GaNiTa (F-43m) / MS-PBEl / volume per atom 15.3 A^3/atom